Simulation summary

Q: What does DFT-LDA give for HfO2:In (Pca2₁, 6.25% cation-site substitution, 1.56% of O sites vacant for charge balance) (coherently strained (001) film, -2% biaxial, disorder represented by one Hf30In2O63 quasirandom cell, single ferroelectric domain, 1-axis long, 3-axis parallel to the fluorite-referenced polarization) (remark: not checked against measurements)?
A: The elastic constant C44 is 92 GPa, the elastic constant C55 is 100 GPa and the elastic constant C66 is 141 GPa.

Q: What does HSE06 on r2SCAN geometries give for a Ga atom (bonded to 4 O; 3.43 Å from the defect) at an O vacancy (charge +2; the missing O was bonded to 3 In and 1 Ga; nearest metals Ga at 2.1 Å, In at 2.3 Å, In at 2.4 Å, In at 2.5 Å and Zn at 3.1 Å) in am-InGaZnO4 (remark: such values missed their lab check; a learned potential made the glass; includes a lasting rearrangement of the glass)?
A: The C_Q (e²qQ/h) of ⁷¹Ga is 25.2 MHz.

Task: estimate the r²SCAN result for an In atom (bonded to 5 O; to 6 O without the defect; 2.35 Å from the defect) at an O vacancy holding one H (charge +1; as H on metal; the missing O was bonded to 2 In and 2 Zn; nearest metals In at 2.1 Å, In at 2.3 Å, Zn at 2.5 Å, Zn at 3.1 Å and In at 3.7 Å) in amorphous mixed oxide of indium, gallium and zinc in the atomic proportions 2:1:2 (remark: not checked against measurements; a learned potential made the glass; without the cell's charged background, about 0.2 eV higher per unit of positive charge; with the core hole its sign may differ).
Answer: initial-state chemical shift of the In 1s binding energy from its mean in the defect-free film 0.07 eV and initial-state contribution to the In 1s binding energy shift, referenced to the same atom with no defect present 0.23 eV

Task: estimate the LAK on r2SCAN geometries result for an O atom (bonded to 1 In, 1 Ga and 2 Zn; 3.28 Å from the defect) at an O vacancy holding two H (charge +2; as one H on metal and a hydroxyl; the missing O was bonded to 4 Zn; nearest metals Zn at 2.0 Å, Zn at 2.3 Å, Zn at 2.3 Å, Zn at 2.3 Å and Zn at 3.5 Å) in amorphous mixed oxide of indium, gallium and zinc in the atomic proportions 1:1:4 (remark: such values missed their lab check; a learned potential made the glass).
Answer: ¹⁷O quadrupolar coupling constant C_Q -1.62 MHz